First-principles data

Y₃I₂Cl, 2D slab
functional: r2SCAN
remark: doubtful: the cell and its end members may not have kept one structure
E_mix (reference: YCl and YI sheets of the same type): -9.073 meV/atom